- Li2C2 in Immm: HSE06 hybrid DFT calculated lowest direct bandgap 4.76 eV, density ρ 1.36 g/cm3, energy above the lowest-energy combination of other phases 24 meV/atom [experiment: density 1.3 g/cm³ (orthorhombic)]
- K3Bi2(10-1) slab in C2/c: r2SCAN+rVV10 surface energy per unit area 0.38 J/m²